Computed values

DFT-r2SCAN run on ruthenium aluminide [Pm-3m, cubic], Hf diffusion by exchange with a vacancy, starting from Hf_Ru + V_Ru, lowest-energy pair with Hf moved to the Al site finished: Bader atomic charge of hafnium in the transition-state configuration = 1.31 e, transition-state hafnium magnetic moment = 0 μ_B, defect relaxation volume in the saddle-point configuration = 12.4 Å^3, closest Hf-Al contact in the saddle-point configuration = 2.78 Å, closest Hf-Ru contact in the saddle-point configuration = 2.80 Å
DFT-r2SCAN run on monoclinic hafnia, Ba–F defect pair (Ba_Hf–F_O), charge state -1, at the O site coordinated by 3 Hf at 2.04–2.14 Å finished: net atomic charge from Bader analysis for one Hf atom 3.1 Å from the center of the defect = 2.65 e, net atomic charge from Bader analysis for one O atom 3.2 Å from the center of the defect = -1.33 e, mean Bader charge on 2 O atoms at 3.3 Å from the defect centre = -1.35 e, Bader charge on a single O atom at 3.5 Å from the defect centre, the lower of 2 distinct values there = -1.36 e, O QTAIM charge (single atom, 3.5 Å from the defect centre, higher-valued of 2 site types there) = -1.30 e, mean Bader charge on 2 O atoms at 3.6 Å from the defect centre = -1.31 e
DFT-r2SCAN run on cubic yttria, Ca–Hf defect pair (Ca_Y–Hf_Y), charge 0, on the Y site with 6 O at 2.25 to 2.33 Å and the Y site with 6 O at 2.28 Å, atom: Hf with 6 O at 2.05 to 2.21 Å, part of the defect finished: Hf Bader charge q (ground state) = 2.60 e
r2SCAN on r2SCAN+rVV10 geometries run on Ge(100)-2×1 surface saturated with H–Ge–Ge–OH dimers, all oriented the same way within a row, Hf atom (in Cl3Hf; bonded to 3 Cl, and to 2 O of the surface) of reacted HfCl4 (split into Cl3HHfO (with OH from the slab, on O) and Cl (on Ge)), adsorbed at a surface density of 0.78 × 10¹⁴ per cm² (remark: other products may be lower; less sure, as electrons probably drifted into a level that the hole pulls down) finished: Bader charge of Hf with the core hole (hole charge included) = 2.50 e, core-hole-induced increase in the adsorbate's Bader electron count (overestimates CT) = 0.37